{"compound": "hydroxylated α-Al2O3(0001), with 5.1 terminal OH and 5.1 bridging OH per nm²", "system": "reaction O-H* + AlCl3 → O-AlCl2* + HCl (first ligand exchange), 1.37 nm² cell", "method": "r2SCAN+rVV10", "remark": "not checked against measurements; includes a rearrangement of the surface; other bonds change too", "reactant adsorption energy (negative if bound) [eV]": -2.71}
{"compound": "α-cristobalite SiO2(101) with 4.9 F per nm²", "system": "etch step (*O)2SiF2 + Cl2(g) → (*O)SiClF2 + *OCl (Cl2 breaking the Si-O back bond; once the site has reacted with 1 HF), 1.63 nm² cell", "method": "HSE06-D3(BJ)//r2SCAN+rVV10 with a CCSD(T) cluster correction", "remark": "not checked against measurements", "reactant adsorption energy (negative if bound) [eV]": -0.26, "reaction energy ΔEr (product relative to isolated reactants) [eV]": 1.18}
{"compound": "(2×1) phase of H-capped Si(001)", "system": "reaction Si(SiH3)4(g) + H* → Si(SiH3)3* + SiH4(g) (exchange with a surface group; the two bonds swap partners) at a surface Si atom, simulation cell of area 2.36 nm²", "method": "RPBE//r2SCAN+rVV10", "remark": "not checked against measurements", "reactant adsorption energy (negative if bound) [eV]": 0.45, "net energy change from isolated reactants to isolated products [eV]": 0.35, "pre-desorption reaction energy E_rxn (vs. separated reactants) [eV]": 0.67, "ΔE for desorption of the volatile product [eV]": -0.31}
{"compound": "Ge(111), with one H on each top Ge atom", "system": "etch step (*Ge)3Ge(OCH3) + HCl(g) → (*Ge)2GeCl(OCH3) + *GeH (HCl breaking the Ge-Ge back bond), 1.25 nm² cell", "method": "r2SCAN+rVV10", "remark": "not checked against measurements", "adsorption energy before reaction (negative if bound) [eV]": -0.45, "ΔE from the separated reactants to the product [eV]": 0.16}
{"compound": "hydroxylated monoclinic HfO2(-111), with 2.3 terminal OH and 2.3 bridging OH per nm²", "system": "reaction O-H* + GeCl4 → O-GeCl3* + HCl (first ligand exchange), 1.31 nm² cell", "method": "RPBE//r2SCAN+rVV10", "remark": "not checked against measurements", "reactant adsorption energy (negative if bound) [eV]": 0.50, "energy of the separated products relative to the separated reactants for the best site identified [eV]": 0.45}
{"compound": "α phase of the clean GaAs(001)-c(4×4) surface", "system": "reaction H2S(g) → SH* + H* (dissociative adsorption; SH goes to the Ga atom and H to the As atom) at the two atoms of one dimer (bare Ga and bare As), the block's central dimer, A_cell = 1.28 nm²", "method": "rev-vdW-DF2//r2SCAN+rVV10", "remark": "not checked against measurements", "adsorption energy before reaction (negative if bound) [eV]": -0.54, "ΔE_rxn from the separated reactants to the product [eV]": -0.57}
{"compound": "(0001)-oriented β-Si3N4 covered by NH2 and NH species at respective areal densities of 6.0 and 6.0 per nm²", "system": "etch step (*N)2(*NH)Si(CF3) + HCl(g) → (*N)2(*NH)SiCl + CHF3(g) (HCl replacing CF3), in-plane cell area of 1.50 nm²", "method": "HSE06-D3(BJ)//r2SCAN+rVV10", "remark": "not checked against measurements; a proton is already shared or passed in the adsorbed state", "reactant adsorption energy (negative if bound) [eV]": -1.10}
{"compound": "clean (10-10) face of AlN", "system": "reaction Mg(C5H5)2(g) → MgC5H5* + C5H5* (dissociative adsorption; MgC5H5 goes to the Al atom and C5H5 to the N atom) at two top atoms that face each other across a trough (bare Al and bare N), surface supercell of 1.23 nm²", "method": "rev-vdW-DF2//r2SCAN+rVV10", "remark": "not checked against measurements", "adsorption energy before reaction (negative if bound) [eV]": -3.23, "reaction energy relative to the separated reactants, product at the best site found [eV]": -0.25}